Simulation summary

| Compound | Space group | Case | Theory | Remark | Result |
|---|---|---|---|---|---|
| gas-phase ion-pair formation e⁻ + SnMeI2 → SnMeI⁺ + I⁻ + e⁻ | - | - | PBE0-D3(BJ)//ωB97X-D3(BJ) | not checked against measurements | 0 K thermochemical limit for the reaction 6.74 eV |
| α-aluminum(III) oxide | - | interstitial Pd atom | r2SCAN with HSE06 band edges | a lower state may be missing; less sure for a partly filled d or f shell; an unsure finite-size correction; the host's gap may be too narrow | (2+/+) double donor level above the valence band 3.69 eV; (2+/+) double donor level below the conduction band 4.42 eV |
| 4H-SiC(0001), with one OH on each top Si atom, after replacing 12.2 OH per nm² by F | - | reaction OH(surface) + HF(g) → F(surface) + H2O(g), 0.98 nm² cell | r2SCAN+rVV10 | this method missed its lab check on metals; a rebuilt layer, which a real surface needn't reach; on the hexagonally stacked one of this polytype's two terraces; the starting surface has a lower form | mean ΔE<sub>rxn</sub> from zero up to this coverage -0.24 eV; mean differential reaction energy over the coverage step from 9.2 per nm² to this coverage -0.20 eV |
| IGZO | R3m | K atom occupying a Zn lattice site | r²SCAN | - | shortest K–O bond length, q = 0 2.28 Å; displacement of K from the lattice site in charge state 0 0.10 Å; shortest K–O bond length, q = -1 2.28 Å; displacement of K from the lattice site in charge state -1 0.10 Å |
| the gas-phase dissociation AlCl2(OMe) → AlCl2 + OCH3 | - | - | PBE0-D3(BJ)//ωB97X-D3(BJ) | not checked against measurements | bond strength (BDE, 0 K) 4.53 eV |
| carbon | Fd-3m | lattice vacancy neighboring an interstitial H atom, charge -2, spin 1/2, about Cs symmetry, nucleus: C with 4 C at 1.51 to 1.56 Å, 1.51 Å from the atom with the most spin, mean of 2 alike | r2SCAN on HSE06 geometries | in a test radical the isotropic part was over 25% off the all-electron value | isotropic ¹³C hyperfine coupling constant -8.13 MHz; dipolar ¹³C hyperfine coupling constant T (A∥ = a<sub>iso</sub> + 2T) 1.87 MHz |
| the reaction Ti(N(CH3)2)3(NH2)(Cp)* → Ti(N(CH3)2)3(Cp)* + NH2* on N/Ti-terminated TiN(100) | - | - | harmonic transition-state theory on optB88-vdW//rev-vdW-DF2 | the same calculation in rev-vdW-DF2 missed its lab check on barriers | log10(k<sub>f</sub>/s⁻¹) at 200 °C 10.7; log10(k<sub>f</sub>/s⁻¹) at 300 °C 12.0; log10(k<sub>f</sub>/s⁻¹) at 400 °C 12.9; common logarithm of the rate constant of the back reaction in s⁻¹ per site, at 300 °C and unit coverages 10.7 |
| Ru(acac)(CO)<sub>2</sub>* → Ru(CO)<sub>2</sub>* + acac* on Ru(10-15) | - | acac: acetylacetonate | r2SCAN+rVV10//rev-vdW-DF2 | this method puts whole depositions too far uphill | reaction energy at infinite separation of the adsorbed species -0.50 eV |
| CHNH<sub>2</sub>* → NH<sub>2</sub>* + CH* on Ni/Si-terminated NiSi(111) | - | - | harmonic transition-state theory on r2SCAN+rVV10//rev-vdW-DF2 | the same calculation in rev-vdW-DF2 missed its lab check on barriers | log10(k<sub>f</sub>/s⁻¹) at 200 °C 6.5; log10(k<sub>f</sub>/s⁻¹) at 300 °C 7.7; log10(k<sub>f</sub>/s⁻¹) at 400 °C 8.6; common logarithm of the rate constant of the back reaction in s⁻¹ per site, at 300 °C and unit coverages -0.1 |
| gas-phase dissociative ionization e⁻ + AlCl2(NEtMe) → AlCl2⁺ + NEtMe + 2 e⁻ | - | - | r2SCAN-D4//ωB97X-D3(BJ) | not checked against measurements | 0 K thermochemical limit for the reaction 11.61 eV |
| amorphous In-Ga oxide (In:Ga = 1:1) | - | O atom (neighbours Ga at 1.80 Å (which has 4 O), In at 2.14 Å (6 O), In at 2.22 Å (6 O)), defect-free, quenched sample 4, 1 eV broadening, energy scale calibrated to ZnO's measured peak | r2SCAN with a full core hole | not checked against measurements; a learned potential made the glass | σ<sub>peak</sub> (O K-edge absorption, 1st of 4 peaks) 1.05 Mb; O K-edge XANES peak height (absolute cross section, 2nd of 4 peaks) 0.80 Mb; oxygen K-edge X-ray absorption cross section at peak 3 of 4 0.68 Mb; O K-edge NEXAFS peak height (absolute cross section, 4th of 4 peaks) 0.44 Mb |
| amorphous 1:3:2 indium-gallium-zinc oxide | - | Zn atom (bonded to 4 O; 3.54 Å from the defect) at an O vacancy (charge 0; the missing O was bonded to 1 In, 1 Ga and 1 Zn; nearest metals Ga at 1.4 Å, Zn at 1.6 Å, In at 2.4 Å, Ga at 3.1 Å and In at 3.4 Å) | HSE06 on r2SCAN geometries | such values missed their lab check; a learned potential made the glass | zinc-67 quadrupolar coupling C_Q 26.1 MHz |
| bare anatase TiO2(101) | - | etch step *TiF3 + HF(g) → *TiF3-F + H (on 1 O) (HF splitting its H-F bond; once the site has reacted with 3 HF), 1.16 nm² cell | transition-state theory on RPBE//r2SCAN+rVV10 | not checked against measurements; a lower path may exist | log10 of the gas-surface reaction rate per open site in s⁻¹ at 1 Torr and 250 °C, gas phase as the initial state 2.5; log10 of the gas-surface reaction rate per open site in s⁻¹ at 1 Torr and 600 °C, gas phase as the initial state 2.7; common logarithm of the elementary-step rate constant in s⁻¹ at 25 °C, referenced to the adsorbed state 7.8; common logarithm of the elementary-step rate constant in s⁻¹ at 250 °C, referenced to the adsorbed state 10.3; common logarithm of the elementary-step rate constant in s⁻¹ at 600 °C, referenced to the adsorbed state 11.6 |
| Ag at the Σ3 (111)[1-10] symmetric tilt grain boundary in bcc Mo | - | substituting for Mo, 1.45 solute atoms per nm² | PBEsol + Landauer transport | the same calculation in r2SCAN missed its lab check on pure metals' clean boundaries; may not be converged | increase in resistance-area product over the clean boundary 0 fΩ m²; area-normalized resistance 0.773 fΩ m²; R̄ 49.2 %; ballistic Landauer conductance per unit area 0.6365 ×10¹⁵ S/m² |
| aqueous cleavage of the Si-O bond of Si(OH)-O at a corner of the cube Si8O12, whose other corners bear H (a cluster model of SiO2) by H3PO4 | - | plus 3 explicit H2O, etchant conc. 1 M, proceeding associatively | PBE0-D3(BJ)/SMD//B3LYP-D4 | this method missed its lab check | Gibbs energy change ΔG for forming the prereaction complex from the separated reactants at 25 °C 10.1 kJ mol⁻¹; Gibbs free energy of the first transition state (Si-O bond formation) relative to the separated reactants at 25 °C 62.9 kJ mol⁻¹; ΔG(INT) vs. separated reactants (adduct, 25 °C) 58.2 kJ mol⁻¹; ΔG(TS2, Si–O cleavage + 2 H transfers) vs. separated reactants at 25 °C 80.6 kJ mol⁻¹; product-complex free energy at 25 °C, referenced to the free reactants 21.3 kJ mol⁻¹ |
| CCCC adsorbed on the Rh(111) surface | - | - | rev-vdW-DF2 | this method missed its lab check | energy of formation from CH<sub>4</sub>(g) and H<sub>2</sub>(g) 6.87 eV |
| crystalline SiO<sub>2</sub> in the α-cristobalite form, (101) face, with 4.9 F atoms/nm² | - | reaction Si* + F* + H2(g) → SiH* + HF(g) at a top Si atom (originally bonded to 3 O and 1 F), surface unit cell of 1.63 nm² | HSE06-D3(BJ)//r2SCAN+rVV10 | not checked against measurements | reaction energy of ligand uptake 1.27 eV |
| Ga<sub>2</sub>O<sub>3</sub> (amorphous) | - | O atom (bonded to 3 Ga at 1.80 to 2.14 Å) (the higher in coupling of 2 such), defect-free, melt-quenched sample 4 | r2SCAN with semicore states | such values missed their lab check; a learned potential made the glass | ¹⁷O quadrupole coupling C_Q (eQV_zz/h) 5.43 MHz |
| H/Si(110) surface, H-covered everywhere but the reaction site | - | reaction Br* + H* → HBr(g) (recombinative desorption) at two bonded surface atoms (Si-Br and Si-H), surface cell area 1.25 nm² | HSE06-D3(BJ)//r2SCAN+rVV10 with a CCSD(T) cluster correction | r2SCAN+rVV10 missed its lab check on barriers; the saddle may be that of another motion | ΔE‡ 3.01 eV; ΔE‡_rev (adsorbed products) 0.01 eV; max(E<sub>j</sub> − E<sub>i</sub>) over all states i and later states j of the reaction path, including the desorbed state 3.17 eV |
| gas-phase dissociative electron attachment e⁻ + BCl2(dmp) → BCl(dmp)⁻ (as loosely held pieces) + Cl | - | dmp: 3-dimethylaminopropyl | B2GP-PLYP-D3(BJ)//ωB97X-D3(BJ) | not checked against measurements | 0 K thermochemical limit for the reaction 5.45 eV |
| gas-phase reaction C6H5NH2 + Si(OCH3)(OSiH3)3 → Si(OH)(OSiH3)3 + C6H5NHCH3 | - | second reactant: a molecular model of a methoxy group; surface modeled: silica | ωB97X-D3(BJ) | - | ΔS‡(298 K, 1 bar) relative to separated reactants on the singlet surface -207.4 J/(mol K); ΔZPVE from the separated reactants to the singlet TS 0.2 kJ mol⁻¹ |
| amorphous 5:1:3 indium-gallium-zinc oxide | - | O atom (bonded to 3 In and 1 Zn; 2.55 Å from the defect) at an O vacancy holding two H (charge +2; as one H on metal and a hydroxyl; the missing O was bonded to 3 In and 1 Zn; nearest metals In at 2.0 Å, In at 2.5 Å, In at 2.6 Å, Zn at 2.6 Å and In at 3.6 Å) | r²SCAN | such values missed their lab check; a learned potential made the glass | ¹⁷O quadrupole coupling C_Q (eQV_zz/h) 1.46 MHz; electric field gradient asymmetry parameter 0.65 |
| the reaction C2H5* → CH3CH* + H* on Pt(111) | - | - | rev-vdW-DF2 | this method missed its lab check | E<sub>a</sub> from the adsorbed reactant 0.71 eV |
| interstitial H in a non-crystalline In-Ga-Zn mixed oxide (In:Ga:Zn = 2:1:1 by moles of metal) | - | model 8 (171 atoms/cell) | DD-PBE0 | a learned potential made the glass; not checked against measurements | level depth E<sub>C</sub> − ε(+1/-1) with each charge at its own most stable site (charge -1 limited to the hydride form) -0.80 eV; CTL (+1/-1) depth from the CBM, most stable site at each charge -0.32 eV |
| amorphous 10:1:1 indium-gallium-zinc oxide | - | Ga atom (neighbours O at 1.81, 1.85, 1.85 and 1.92 Å; nearest metal Zn at 2.75 Å; 3.08 Å from the defect) at interstitial H (charge 0; as H on metal; nearest metals Zn at 1.8 Å, In at 2.4 Å, Ga at 2.7 Å, In at 3.0 Å and Ga at 3.1 Å) | HSE06 on r2SCAN geometries | a learned potential made the glass; this method's Ga and In couplings were 30 to 70% too small in two measured radicals; the isotropic part lacks core polarization; this form is never the stable one in HSE06 | ⁶⁹Ga isotropic hyperfine coupling constant -31.7 MHz; smallest-magnitude principal value of the ⁶⁹Ga hyperfine tensor -30.5 MHz; ⁶⁹Ga hyperfine principal value (intermediate in magnitude) -31.9 MHz; largest-magnitude ⁶⁹Ga A-tensor principal component -32.6 MHz |
| amorphous SiBCN network in which 8% of the atoms are hydrogen (simulation cell Si<sub>28</sub>B<sub>24</sub>N<sub>54</sub>C<sub>8</sub>H<sub>10</sub>) | - | reaction Si-N + H2 → Si-H + H-N of one molecule with one Si-N bond, one site chosen for a low TS energy: bond length 1.86 Å, Si under attack bound to 3 N and 1 C, departing N bound to 3 Si at 107° and 119° from the bond | r2SCAN+rVV10 | this method missed its lab check on reaction energies; the glass is a bond-switching model; this glass's gap and easiest reactions may be those of defects | energy change on reaction, starting from the free gas and the gas-free glass (negative when favoured) -0.71 eV |
| T-phase (P42/nmc) ZrO<sub>2</sub> (001) film with 6 layers of metal ions and vacuum on both sides | - | hkl in the 3.6 × 3.6 × 5.2 Å cell setting, NH-for-O substitution at 2 per 26 Å² on each face | PBEsol on r2SCAN+rVV10 geometries | not checked against measurements; sensitive to the arrangement of H | unsigned vacuum potential jump ΔV<sub>vac</sub> between opposite faces 0.00 eV |
| T-phase (P42/nmc) HfO<sub>2</sub> (100) film with 8 layers of metal ions and vacuum on both sides | - | indexed to lattice parameters 3.6, 3.6 and 5.2 Å, peroxo groups on both faces, from 3 added O per 37 Å² cell on each | r2SCAN+rVV10 | not checked against measurements; it may have no barrier to the lower form; only metastable | percentage change from bulk in the separation of cation layers 7 and 8 (labelled from the surface whose vacuum level is higher) -3.4 % |
| RuAl | Pm-3m | free-standing 1.04 nm thick (100) film, 7 atomic layers, both faces Al-terminated, with 5.6 H atoms/nm² adsorbed in an ordered layer on the top face, 300 K, current along [011] | RPBE on rescaled r2SCAN geometries | not checked against measurements | ballistic conductance normalised to width 10.8 G₀/nm; ballistic conductance per unit cross-sectional area 0.788 ×10¹⁵ S/m²; ballistic conductance per unit area normalised by its bulk value 0.594; (σ/τ)/(σ/τ)_bulk at equal constant τ 0.507; G<sub>bal</sub>/G<sub>bal</sub>,clean along the same crystal direction 1.09 |
| reaction MoCl<sub>3</sub>(g) + e⁻ → MoCl<sub>2</sub>(g) + Cl⁻(g) | - | - | PBE0-D3(BJ)//ωB97X-D3(BJ) | not checked against measurements | 0 K thermochemical limit for the reaction 0.43 eV |
| the coincidence interface of Ir(111) with TiN(001) | - | matched at 16:11 surface cells, rotated by 4.3°, TiN strained by 3.6% and 0.3% | PBEsol | the same calculation in r2SCAN missed its lab check; an idealized interface; the partner is strained, as a thick film wouldn't be; a lower structure may exist | work of adhesion 2.08 J/m² |
| single Ag adatom on freestanding 1H-MoS<sub>2</sub> monolayer with a vertical O_S + O_S substitutional pair | - | as adsorbed, periodic sheet model with 81 atoms | HSE06+rVV10 on r2SCAN+rVV10 geometries | - | top filled electronic level, measured from the vacuum level on the side where the atom sits -4.53 eV; lowest unoccupied eigenvalue aligned to the electrostatic vacuum potential on the atom's side -4.19 eV |